rock-salt SiC (space group Fm-3m) by PBEsol (remark: doubtful: it includes the strain energy of another functional's geometry) -> energy relative to the P63mc (form 1) structure 656.3 meV/atom